According to r2SCAN, Sc4BS3 (#65) has a formation energy of -1.8 eV per atom.
At the rev-vdW-DF2 level, BaAu2SiTe3Se (#8) shows a formation energy of -0.5 eV per atom.
At the r2SCAN level, ordered Mg0.5Zn0.25Cd0.25S (#82) shows a formation energy of -1.3 eV per atom.
At the optB86b-vdW level, ZrTaSi (#139) shows a formation energy of -0.7 eV per atom.
At the LDA level, Zr3Ru6Sn2Ge (Immm) shows a formation energy of -0.6 eV per atom.
According to rSCAN, Ba2MgB2O6 (#166) (remark: doubtful: it includes the strain energy of another functional's geometry) has a formation energy of -3.0 eV per atom.
At the PBEsol+D3 level, ordered AlAs0.25Sb0.75 (#121) shows a formation energy of -0.2 eV per atom.
According to LDA, Ta2V3Cu (#166) has a formation energy of 0.0 eV per atom.
According to WC, GaNbO4 (#216) has a formation energy of -2.2 eV per atom.
According to optB88-vdW, MgMoCl6 (R-3) has a formation energy of -1.5 eV per atom.
At the r2SCAN level, Pb3CdSe3Te (R3m) shows a formation energy of -0.6 eV per atom.
According to PET-MAD-S 1.6+D3(BJ) (machine-learned potential), Rb2SnCl2Br4 (#12) has a formation energy of -1.7 eV per atom.
At the r2SCAN+rVV10 level, CdZn3SeS2Te (Cm) (remark: doubtful: it includes the strain energy of another functional's geometry) shows a formation energy of -0.7 eV per atom.
At the SevenNet-l3i5 (machine-learned potential) level, brownmillerite Ca2Al2O5 shows a formation energy of -3.0 eV per atom. Experiment gives Ca2Al2O5 (amorphous) a formation enthalpy of -695 kcal/mol (298 K, glass).
At the PBEsol level, La6Sn2ON (#225) shows a formation energy of -1.3 eV per atom.
At the PBEsol level, Nb3MoCN2 (Immm) shows a formation energy of -0.9 eV per atom.